According to SevenNet-l3i5 (machine-learned potential), IrRhCoCu in P3m1 (remark: without LO-TO splitting) has a highest Γ-point phonon frequency of 344 cm⁻¹.
According to MACE-MPA-0 (machine-learned potential), MnPt2 in Pnma (remark: without LO-TO splitting) has a highest Γ-point phonon frequency of 213 cm⁻¹.
At the DFT-PBEsol level, Hf4Ta4MnFe7 in P-43m (remark: without LO-TO splitting) shows a highest Γ-point phonon frequency of 259 cm⁻¹.
At the PET-OMat-S (machine-learned potential) level, Nb8Cr in I4/mmm (remark: without LO-TO splitting) shows a highest Γ-point phonon frequency of 203 cm⁻¹.
At the PET-OMat-S (machine-learned potential) level, TaV2C2 in P63/mmc (remark: without LO-TO splitting) shows a highest Γ-point phonon frequency of 644 cm⁻¹.
At the MACE-MPA-0 (machine-learned potential) level, YZrPt6 in P4/mmm (remark: without LO-TO splitting) shows a highest Γ-point phonon frequency of 205 cm⁻¹.
At the PET-OMat-S (machine-learned potential) level, CsCl-type AgSc (remark: without LO-TO splitting) shows a highest Γ-point phonon frequency of 159 cm⁻¹.
According to Stillinger-Weber (force field), ordered Cd0.4Zn0.6S0.4Te0.6 in R3m (remark: without LO-TO splitting) has a highest Γ-point phonon frequency of 416 cm⁻¹.
At the DFT-PBEsol level, ScCu2TaO6 in R3 (remark: doubtful; without LO-TO splitting) shows a highest Γ-point phonon frequency of 746 cm⁻¹.
At the MACE-MPA-0 (machine-learned potential) level, Cs2LiRuC6N6 in Fm-3m (remark: without LO-TO splitting) shows a highest Γ-point phonon frequency of 2156 cm⁻¹.
According to r2SCAN+D3(BJ), C28H26N4S4 in P-1 (at 4.5 GPa) (remark: without LO-TO splitting) has a highest Γ-point phonon frequency of 3159 cm⁻¹.
According to PET-OMat-S (machine-learned potential), Al3RhCo4Ir4 in P2/m (remark: without LO-TO splitting) has a highest Γ-point phonon frequency of 391 cm⁻¹.
At the MACE-MPA-0 (machine-learned potential) level, Ba2Ir3O8 in C2/m (remark: without LO-TO splitting) shows a highest Γ-point phonon frequency of 542 cm⁻¹.
At the DFT (LDA) level, rock-salt YN in Fm-3m (under biaxial strain of -1.6% in the (110) plane) (remark: without LO-TO splitting) shows a highest Γ-point phonon frequency of 265 cm⁻¹.
According to SevenNet-l3i5 (machine-learned potential), Ca4N4ClF in C2 (remark: without LO-TO splitting) has a highest Γ-point phonon frequency of 1011 cm⁻¹.
At the DFT-PBEsol level, NbPt2 in Fd-3m (remark: without LO-TO splitting) shows a highest Γ-point phonon frequency of 307 cm⁻¹.
At the PET-OMat-S (machine-learned potential) level, HgGeSe in P21/m (remark: doubtful: it relaxed to a cell whose proportions differ from the given one's by over 8%; without LO-TO splitting) shows a highest Γ-point phonon frequency of 188 cm⁻¹.
According to HSE06+D3(BJ), CaBi4O6Br2 in I4/mmm (remark: without LO-TO splitting) has a highest Γ-point phonon frequency of 542 cm⁻¹.
According to PET-MAD-S 1.6 (machine-learned potential), ordered Ba0.5Sr0.5ScF5 in C2 (remark: without LO-TO splitting) has a highest Γ-point phonon frequency of 554 cm⁻¹.
At the PET-OMat-S (machine-learned potential) level, TiNiSi2 in P4/mmm (remark: without LO-TO splitting) shows a highest Γ-point phonon frequency of 392 cm⁻¹.
According to PET-OMat-S (machine-learned potential), La2MoO6 in Ccce (remark: without LO-TO splitting) has a highest Γ-point phonon frequency of 798 cm⁻¹.
At the PET-OMat-S (machine-learned potential) level, Sn2Zn5Se2Te5 in R3m (remark: without LO-TO splitting) shows a highest Γ-point phonon frequency of 179 cm⁻¹.
According to DFT-PBEsol, Pt4Au2Ag3 in C2/m (remark: without LO-TO splitting) has a highest Γ-point phonon frequency of 183 cm⁻¹.
At the PET-MAD-S 1.6 (machine-learned potential) level, MgAu2SnSe4 in I-4 (remark: without LO-TO splitting) shows a highest Γ-point phonon frequency of 278 cm⁻¹.